First-principles data

r2SCAN run on K₂MnReF₁₂ (potassium manganese rhenium fluoride) [No. 166] (remark: doubtful) finished: energy of mixing from KReF6 and KMnF6 in the R-3m structure = -92.52 meV/atom